Task: estimate the GGA-PBEsol result for FeCoNi (space group C2/m).
Answer: lattice constant a 12.83 Å, lattice constant b 2.485 Å, lattice constant c 4.292 Å, density 8.923 g/cm³, mean distance to the nearest neighbour 2.452 Å and β of the conventional cell 109.3 °

Q: What does PBEsol+D3(BJ) give for N substituting for C (site 5 of 8) in SnSi7C8 (space group Cm) (6.25% N)?
A: The calculated widest gap near the Fermi level is 1.114 eV and the calculated gap between filled and empty levels is 0.000 eV.

Task: estimate the SCAN result for the (001) surface of scheelite-type silver perrhenate (film thickness 11.3 Å).
Answer: electron affinity 5.18 eV

Task: estimate the GGA-PBEsol result for the (010) surface of monoclinic B2 Fe1 Ni1 (space group P2$_{1}$/m, #11) (film thickness 9.0 Å) (remark: doubtful).
Answer: density of states within about 0.2 eV of the Fermi level 0.486 states/eV per atom